Simulation summary

r²SCAN run on CaLuSi2 [Pmmn], species: Si finished: energy given off on taking up solid Si = 0.08 eV per Si atom, mass that the first step takes up as Si = 3.5 %